Calculated properties

[RPBE on r2SCAN geometries] molybdenum phosphide in P-6m2, Zn_{i} defect (remark: not checked against measurements): heat of solution of Zn from bulk zinc = 4.59 eV
[r2SCAN ΔSCF on HSE06 geometries] SiO2 on 4H-SiC(1-100), Si atom (bonded to 3 C at 1.94 to 1.96 Å; 0.0 Å from the defect's centre; 0.2 Å into the 4H-SiC from the interface) at a Si dangling bond (backed by three C) (charge -1; 0.2 Å into the 4H-SiC from the interface) in a stack (remark: atoms' shifts narrowly missed their lab check; one small model of the interface; the frozen core made Si's shifts 12% too large in test molecules): change in the same atom's Si 2p binding energy on introducing the defect = -2.09 eV
[RPBE] Ru in place of Si at the Σ9 (CSL) (221)[1-10] symmetric tilt GB of fluorite CoSi2, 1 solute atom per 1.27 nm² (remark: not checked against measurements; the solute relaxes over 1 Å off that site): lowest segregation energy, referenced to a substitutional site in bulk CoSi2 (negative values favour segregation) = -1.26 eV
[binary-encounter-Bethe (BEB) theory on G0W0 levels//ωB97X-D3(BJ)] gaseous CoOCl2, name: dichlorooxocobalt (remark: not checked against measurements): maximum total electron ionization cross section σ_max = 10.7 Å², electron impact energy at maximum σ_ion = 88 eV
[r2SCAN-D4/SMD//B3LYP-D4] Ti–O bond-breaking reaction of the TiO2 model cluster Ti(OH)3-OTi(OH)3 with AcOH in water, 1 M etchant, 3 more waters treated explicitly, bond from the metal to the incoming group forms first (remark: this method missed its lab check; rough, as its top isn't a saddle; B3LYP-D4 and ωB97M-V disagree, so the saddle may be misplaced; the metal has fewer neighbors than in many solids, so may react far more easily than its film; the metal may hold too few waters; ωB97M-V's barriers on metals are below measured ones; forms with a further bridge, which can be much lower, were left out): free energy of activation ΔG_act (25 °C, max. rise from reactants or any prior minimum, even off-path) = 50.9 kJ mol⁻¹, log10 of the pseudo-first-order Eyring rate constant per bond in s⁻¹ at 25 °C and 1 mol/L etchant = 3.9
[r2SCAN with HSE06 band edges] α-germanium, Ti_{Ge} defect (remark: an unsure finite-size correction; this method missed its lab check on levels): ZPL (h⁺ capture at q = -1) = 0.55 eV, lattice relaxation energy for hole capture by the -1 charge state = 0.02 eV, PL band width W(300 K) for hole capture by the -1 state = 0.08 eV
[DD-PBE0 on HSE06 geometries] monoclinic ZrO2 in P21/c, Nb on Zr's site next to a vacancy of O, charge -2, spin 1/2, on the O site with 4 Zr at a mean 2.21 Å, about C1 symmetry, nucleus: Nb with 6 O at 2.07 to 2.36 Å, part of the defect and with the most spin (remark: transition-metal guests' couplings missed their lab check; the orbital term is left out, and may be large): dipolar ⁹³Nb hyperfine coupling T (A∥ = A_iso + 2T) = -65.3 MHz
[DD-RSH-CAM] Al8SbAs7 in F-43m, Bi on As's site, an ordered alloy, on the 4b site with 4 Al neighbours at a mean 2.48 Å: only stable charge state q = 0.00 e